compound  method  minimum adsorbate–surface C–Rh distance [Å]  minimum adsorbate–surface O–Rh distance [Å]  maximum C–C bond distance in the adsorbate [Å]  internal C-O bond length of the adsorbate [Å]
CCHCHCCCHO/Rh(211)  rev-vdW-DF2  1.95  2.15  1.45  1.26